Simulation summary

HSE run on rhombohedral potassium beryllium phosphide (K₄BeP₂) (R-3m), antimony-for-phosphorus substitution, 1 out of 14 finished: calculated largest eigenvalue gap in the neighborhood of the Fermi level = 1.788 eV, calculated energy gap between occupied and unoccupied states = 1.788 eV
r2SCAN+SOC run on tetragonal tantalum niobium silicide (TaNb₄Si₃) (I4/mcm), (101) surface plane, slab thickness = 9.0 Å (remark: doubtful: it includes the strain energy of another functional's geometry) finished: surface energy per unit area = 2.3 J/m²
GGA-PBEsol run on intermetallic V₄Rh₅, (100) thin film, thickness ≈ 8 Å, indexed as {110} in the underlying cubic cell, Ru substituted for the outermost Rh finished: work function Φ = 4.1 eV
r²SCAN run on orthorhombic ordered Si₀.₅Sn₀.₅ (Pmna), (100) surface plane, 8.3-Å-thick slab passivated with hydrogen finished: ionisation energy = 4.7 eV
r2SCAN+rVV10 run on tetragonal Cd₂GeSe₄ (I-42m), (101) surface plane, slab thickness = 21.0 Å finished: ionisation energy = 6.1 eV
r2SCAN+rVV10 run on rhombohedral intermetallic CoIn₄ (R-3m), gallium-for-indium substitution (12-fold site), 1 out of 28 finished: electronic density of states near the Fermi level (within about 0.4 eV) = 0.434 states/eV per atom
N12 run on orthorhombic KNOF₂ (Pnma), (100) surface plane, slab thickness = 13.8 Å finished: conduction band minimum below the vacuum level = 3.8 eV
r²SCAN run on Ti5Se4 (I4/m), Sn substituting for Ti (7-fold site), 1 in 15 finished: unit-cell parameter c = 3.529 angstrom, mean dopant–neighbour distance over the 7 closest atoms = 2.853 angstrom, atomic volume change ΔΩ/Ω_0 = 2.718 %
HISS run on monoclinic ordered In₀.₅Ga₀.₅AlBSb₃ (C2) finished: electron band mass = 0.14 mₑ
PET-OMat-S (machine-learned potential) run on tetragonal intermetallic MnGaAl₂ (I4/mmm) (remark: without LO-TO splitting) finished: highest optical phonon frequency at Γ = 378 cm⁻¹
r²SCAN run on trigonal intermetallic Au₃Ag₇Sn (P3m1), neutral silver vacancy (next to 7 Ag, 2 Au and 2 Sn), 33-atom supercell, referenced to the pure elements finished: E_form = 0.4 eV
vdW-DF-cx run on monoclinic barium chromium nitride (Ba₅CrN₅) (C2/m), cesium-for-barium substitution (site 2 of 4), 1 out of 20 finished: calculated energy gap between occupied and unoccupied states = 0.000 eV
r²SCAN run on monoclinic Sr₂TeSeV₄O₁₆ (C2/m) finished: theoretical density = 3.851 g/cm³, average nearest-neighbor distance = 1.806 angstrom, unit-cell edge length a = 16.82 angstrom, b lattice parameter = 5.721 angstrom, unit-cell parameter c = 8.593 angstrom, lattice angle β of the conventional cell = 118.6 °
GGA-PBEsol run on orthorhombic intermetallic Ta₅VCo₁₀ (Immm) finished: volume = 12 Å³/atom
r2SCAN+rVV10 run on Li2AgAsS4 (I-42m) finished: calculated direct band gap = 2.135 eV
HSE run on triclinic In₂SnBr₂I₂ (P-1), neutral bromine interstitial, 35-atom supercell, referenced to the pure elements (remark: doubtful: it includes the strain energy of another functional's geometry) finished: E_form = 0.1 eV